tetragonal GaAlZnSiAs$_4$ (I$\bar{4}$) by rVV10 → longitudinal sound speed in the polycrystalline material 5.164 km s⁻¹, transverse acoustic velocity v$_T$ in polycrystalline form 3.024 km s⁻¹, Debye temperature derived from elastic moduli 349.7 K
Ba8La (I4/mmm), (100) surface, 12.6 Å film by DFT (r2SCAN) → avg. NN distance r$_{NN}$ 4.154 Å, distance between the top and bottom atomic planes of the slab 10.99 Å, minimum interatomic distance 4.124 Å
orthorhombic Na$_2$RbH$_3$ (Immm), (010)-oriented surface, 9.5 Å thick layer by DFT (r2SCAN) → theoretical E$_g$^dir 3.876 eV
HgZnS2 (Pmn21) by Stillinger-Weber (force field) (remark: without LO-TO splitting) → highest optical phonon frequency at Γ 451 cm^-1